First-principles data

Compound	Theory	Remark	Result
NH2N* dissociation to NH2* + N* at the (110) surface of molybdenum	harmonic transition-state theory on optB88-vdW//rev-vdW-DF2	the same calculation in rev-vdW-DF2 missed its lab check on barriers	log10(k_1/s⁻¹), forward step, T = 200 °C 8.4; log10(k_1/s⁻¹), forward step, T = 300 °C 9.3; log10(k_1/s⁻¹), forward step, T = 400 °C 9.9; log10 of the site-normalized backward rate constant in s⁻¹ at unit coverages, 300 °C -8.5
H-elimination step cyclo[CH(CH2CH3)CH2CH2CH2CH2CH2]* → cyclo[C(CH2CH3)CH2CH2CH2CH2CH2]* + H* on an Ru(10-15) slab	harmonic transition-state theory on rev-vdW-DF2	this method missed its lab check on barriers	log10(k_1/s⁻¹), forward step, T = 200 °C 7.7; log10(k_1/s⁻¹), forward step, T = 300 °C 8.5; log10(k_1/s⁻¹), forward step, T = 400 °C 9.1; log10 of the site-normalized backward rate constant in s⁻¹ at unit coverages, 300 °C 5.3; log10 of the reactive sticking probability at 300 °C 0.0